First-principles data

Compound; Space group; Case; Theory; Remark; Result
Hf2Ti2Ru; R-3m; -; LDA; doubtful: it includes the strain energy of another functional's geometry; enthalpy of formation -0.34 eV atom⁻¹
TiMoSi3C5; P3m1; +1% biaxial strain in the (0001) plane; PBEsol; -; average volume per atom 11.5 Å^3/atom